An In atom (neighbours O at 2.09, 2.10, 2.16 and 2.16 Å; H at 1.91 Å; nearest metal In at 3.19 Å; 1.91 Å from the defect) at interstitial H (charge -1; as H on metal; nearest metals In at 1.9 Å, In at 1.9 Å, Ga at 2.5 Å, Ga at 2.6 Å and In at 3.2 Å) in amorphous In-Ga oxide (In:Ga = 2:1) was studied in LAK on r²SCAN geometries (remark: such values missed their lab check, which had only other elements; a learned potential made the glass; usually not the lowest form at this charge; includes a lasting rearrangement of the glass), where its quadrupole coupling constant C_Q of ¹¹⁵In equals 260 MHz and its electric field gradient asymmetry parameter equals 0.56. GeCl4 adsorbed on a-SiO2 (4.1 OH/nm²) (A = 1.45 nm², P = 10 Pa) was studied in transition-state theory on rev-vdW-DF2//r²SCAN+rVV10 (remark: not checked against measurements; one patch of a glass that a learned potential made; the reference surface relaxed to a lower form; the slab has a lower form), where its log10(θ) at adsorption-desorption equilibrium for the intact molecule, 250 °C, reactions ignored equals -7.4. SiF4 on the bare (001) surface of TiSi2 in the C54 structure (adsorbed without dissociation, 0.64/nm²) was studied in r²SCAN+rVV10 (remark: the thin slab distorts; the surface is metastable, as it has a lower form; a bond of the surface opens), where its shortest adsorbate Si–surface Si bond length equals 2.37 Å, its shortest F(adsorbate)-Ti(surface) bond length equals 2.02 Å and its largest adsorption-induced change in Si-F bond length equals 0.261 Å. the reaction CH2OH* → CH2* + OH* on Al/Co-terminated CoAl(110) was studied in harmonic transition-state theory on RPBE//rev-vdW-DF2, where its log10(kf/s⁻¹) at 200 °C equals 12.3, its log10(kf/s⁻¹) at 300 °C equals 12.4, its log10(kf/s⁻¹) at 400 °C equals 12.5 and its log10 of the reverse rate constant in s⁻¹ at 300 °C, per site at unit coverages equals 4.7. a two-atom system of uncharged Zr and Hg in free space (lowest-lying state found, unrestricted orbitals) was studied in scalar-relativistic r²SCAN (remark: spin-contaminated, so the true ground state's may differ), where its net number of unpaired spins at a separation of 0.45 Å equals 2. Within r²SCAN + T-matrix and Boltzmann transport, a substitutional iron impurity at the gallium site in ZnInGaO4 (space group R3m) (ordered host, defect charge +1, spin moment 4 μB per defect, carrier scattering of phonons omitted, defect density 1E20/cm³, direction-averaged) (remark: this method missed its lab check on dopants that give free carriers; the defect's scattering is probably a little low; leaves out scattering by the defect's spin or reorientation; the change in the bonds probably reaches beyond the atoms calculated; the real, disordered material conducts heat much less well) is found to have a κ_lat(200 K) of 41.2 W/m·K, a κ_lat(400 K) of 16.8 W/m·K and a κ_lat(600 K) of 10.6 W/m·K. Within HISS, a Si dangling bond (backed by three N) with added OH near the interface of Si3N4 on the polar faces of GaN (a-Si3N4/GaN(000-1) N-face, interface 2, 1.0 Å into the a-Si3N4) (remark: one site in one model; the site was built around H, so may be tight; a lower structure may be missing; not checked against measurements) is found to have an Eb (positive if bound) relative to an isolated OH radical at fixed charge 0 of 5.73 eV, a binding energy (positive if bound) relative to a free OH radical (Fermi level at the VBM of GaN) of 2.37 eV, a binding energy (positive if bound) relative to a free OH radical (Fermi level at mid-gap of GaN) of 4.39 eV and a binding energy (positive if bound) relative to a free OH radical (Fermi level at the CBM of GaN) of 5.46 eV. Within RPBE-D3(0) on r²SCAN+rVV10 geometries, one He atom on free-standing graphene with a ten-atom hole (two fused rings) whose 8 rim atoms each carry one H (remark: r2SCAN+rVV10 missed its lab check on the few such cases measured; partly strain, at r2SCAN+rVV10's lattice constant) is found to have an energy of the penetration transition state with respect to the free gas of 0.060 eV and a translocation barrier measured from the physisorption minimum of 0.097 eV. A substitutional cadmium impurity at the magnesium site in B1 MgO (neutral point defects, number density 1·10²⁰ cm⁻³) was studied in HSE06 (partly with r²SCAN force constants) + T-matrix and Boltzmann transport (remark: the same calculation in r2SCAN missed its lab check), where its mean defect scattering rate of 2 THz phonons equals 1.7 ns⁻¹, its mean defect scattering rate of 3 THz phonons equals 18 ns⁻¹, its mean defect scattering rate of 4 THz phonons equals 260 ns⁻¹, its mean defect scattering rate of 6 THz phonons equals 82 ns⁻¹, its mean defect scattering rate of 8 THz phonons equals 46 ns⁻¹ and its mean defect scattering rate of 12 THz phonons equals 130 ns⁻¹. the reaction Ir(CH2CHCHCH2)(Cp)* + O* → Ir(cyclo[CCHCHCHCH])(CH2CHCHCH2)* + OH* on Ir(111) was studied in optB88-vdW//rev-vdW-DF2 (remark: the same calculation in rev-vdW-DF2 missed its lab check; a lower path, on which other bonds change too, may exist), where its barrier height from the separately adsorbed reactants equals 0.76 eV. the gas-phase dissociative electron attachment e⁻ + CH2FCHF2 → CHF2CH2 + F⁻ (parent molecule: 1,1,2-trifluoroethane) was studied in ωB97M-V//ωB97X-D3(BJ) (remark: not checked against measurements), where its thermochemical threshold at 0 K equals 1.43 eV. A Zr atom (bonded to 4 Cl, and to 5 Cu of the surface) of intact adsorbed ZrCl4 on clean Cu(111) (at a coverage of 1.14/nm²) was studied in PBEsol ΔSCF on r²SCAN+rVV10 geometries (remark: not checked against measurements; less sure for a transition metal in a compound), where its ΔBE(Zr 3d5/2) vs. Zr bonded to 4 Cl in gas-phase ZrCl4, after adding the work function Φ of the adsorbate-free surface equals -3.64 eV. Within LAK + Boltzmann transport with a constant mean free path, LuNi2Ge2 (space group I4/mmm) (at the r2SCAN equilibrium geometry) (remark: not checked against measurements) is found to have a transverse Lorentz-force magnetoresistance Δρ/ρ (mean over three axes, B × MFP = 100 T nm) of 1.0 %, a transverse Lorentz-force magnetoresistance Δρ/ρ (mean over three axes, B × MFP = 1000 T nm) of 22 %, a longitudinal Lorentz-force magnetoresistance Δρ/ρ0 (three-axis mean, B × mean free path = 100 T nm) of 0.50 % and a longitudinal Lorentz-force magnetoresistance Δρ/ρ0 (three-axis mean, B × mean free path = 1000 T nm) of 11 %. Within HSE06+D3(BJ)//r²SCAN+rVV10, a single H adatom on monolayer MoS2 (remark: not checked against measurements) is found to have a ΔE_ads from the free atom (negative = exothermic) of -0.755 eV. Within r²SCAN-D4//ωB97X-D3(BJ), the gas-phase ligand exchange Ti(CH3)Cl3 + BH3 → TiH(CH3)Cl2 + BH2Cl (remark: not checked against measurements) is found to have a ΔHr(T = 298 K) of 99.5 kJ mol⁻¹. Within ωB97M-V//r²SCAN+rVV10 with a CCSD(T) cluster correction, the reaction SiH2(g) + CH3* → CH2(SiH3)* (insertion in a surface bond) at a surface C atom on otherwise H-covered 4H-SiC(000-1) (a neighbouring C bears H, 0.98 nm² cell) (remark: not checked against measurements; a structure isn't fully relaxed) is found to have a saddle-point energy relative to the separated reactants of 0.59 eV. Within transition-state theory on optB88-vdW//r²SCAN+rVV10 (no better than guessing on published processes), the initial uptake of RuO4 after the inhibitor ethanol (100 Pa; a layer with a one-molecule gap in each cell wherever it stays) on clean TiN(100) versus NH2/NH-terminated amorphous Si3N4 (4.3 and 4.3 nm⁻², respectively) (precursor gas at 10 Pa) (remark: r2SCAN+rVV10 missed its lab check on sticking probabilities; first steps on ideal surfaces, not a film's selectivity; one patch of a glass that a learned potential made; the limits are for a further step that takes 1 s or no time; the slab has a lower form; this approach missed its lab check on selectivity; uptake on Si3N4 is rough; uptake on TiN(100) is rough) is found to have a lower limit of the base-10 logarithm of the rate of uptake on TiN(100) relative to that on Si3N4 at 350 °C of 6.7 and an upper-bound log10 uptake-rate ratio TiN(100)/Si3N4 at 350 °C of 8.4. the gas-phase reaction WI2 → WI + I was studied in r²SCAN-D4//PBE0-D3(BJ), where its bond dissociation enthalpy (BDE) at 298 K equals 303.6 kJ mol⁻¹. S solute atom at an N lattice site near the I2 SF on (0001) of InN (space group P6_3mc) (charge state +1) was studied in HSE06 on r²SCAN geometries (remark: not checked against measurements), where its dopant segregation energy at the site closest to the fault plane, taken from the side of the polar fault with the lower dopant energy, negative values meaning segregation is favored equals -0.027 eV and its minimum segregation energy over sites near the planar fault, for the side of the polar fault on which the defect has the lower energy, negative if bound to the fault equals -0.041 eV. Zr-Si divacancy in ZrSi (space group Cmcm) was studied in r²SCAN + transition-state theory with r²SCAN vibrations (remark: this method missed its lab check on diffusion in compounds; a lower path may exist), where its lg D of the migrating defect in the [010] direction (b axis), D in cm² s⁻¹, 300 °C equals -25.6. polar orthorhombic Hf0.5Zr0.5O2 (space group Pca2_1) with 3.12% of the cations replaced by Ta and 1.56% of the anions replaced by N (relaxed lattice parameters and positions (zero stress), one Zr16Hf15TaO63N SQS, no configurational averaging) was studied in HSE06 (remark: not checked against measurements), where its lattice constant a equals 5.255 Å, its b lattice parameter equals 5.041 Å and its unit-cell dimension along the c axis equals 5.071 Å. Within LAK on r²SCAN geometries, an O atom (bonded to 1 In, 1 Ga and 2 Zn at 1.93 to 2.19 Å) in amorphous In-Ga-Zn-O (In:Ga:Zn = 1:1:2) (defect-free quenched configuration #4) (remark: such values missed their lab check; a learned potential made the glass) is found to have a ¹⁷O quadrupole coupling constant (C_Q) of 2.11 MHz. cyclo[C(CH(CH3)2)CHCC(CH3)(O)CHCH]* + O* → cyclo[C(CH(CH2)(CH3))CHCC(CH3)(O)CHCH]* + OH* on Ru(10-15) was studied in harmonic transition-state theory on optB88-vdW//rev-vdW-DF2 (remark: the same calculation in rev-vdW-DF2 missed its lab check on barriers), where its lg(kf/s⁻¹) at 200 °C, site-normalised, unit coverages equals -1.6, its lg(kf/s⁻¹) at 300 °C, site-normalised, unit coverages equals 0.8, its lg(kf/s⁻¹) at 400 °C, site-normalised, unit coverages equals 2.6 and its log10 of the reverse rate constant in s⁻¹ at 300 °C, per site at unit coverages equals 0.7. Within r²SCAN with half a core hole, an O atom (neighbours Zn at 1.96 Å (which has 4 O), Zn at 2.06 Å (5 O), In at 2.11 Å (4 O), In at 2.17 Å (6 O)) in amorphous In-Ga-Zn oxide (In:Ga:Zn = 2:1:2) (defect-free, quenched sample 1, 1 eV broadening, energy scale calibrated to ZnO's measured peak) (remark: not checked against measurements; a learned potential made the glass) is found to have an oxygen K-edge photoabsorption cross section at peak 1 of 3 of 1.32 Mb, an O K-edge absorption cross section at the 2nd of 3 peaks of 1.15 Mb and a peak absorption cross section σ_peak at the oxygen K edge (3rd peak out of 3) of 0.77 Mb.